Computed values

Within LDA, CdCoTe2 in R3m (remark: not the ground state) is found to have a formation enthalpy of 0.19 eV per atom.

Within GGA-PBEsol, ZrSiC2 in R3m is found to have a formation enthalpy of 0.03 eV per atom.

Within GGA-PBEsol, CuGaSe2 in P3m1 is found to have a formation enthalpy of -0.37 eV per atom. In the lab, CuGaSe2 (I-42d) shows a formation enthalpy of -316.6 kJ/mol.

Ge6SSe2Te3 in C2 was studied in PET-OMAD-S (machine-learned potential), where its formation enthalpy equals -0.16 eV per atom.

Within GGA-PBEsol, As4N3F3 in C2/m (remark: doubtful) is found to have a formation enthalpy of -0.37 eV per atom.

Within LDA, MoVP2Cl2 in P-6m2 is found to have a formation enthalpy of -0.29 eV per atom.

ScGaS2Se in P2/m was studied in GGA-PBEsol, where its formation enthalpy equals -0.97 eV per atom.

InAuAl2P4 in Pmm2 was studied in GGA-PBEsol, where its formation enthalpy equals -0.21 eV per atom.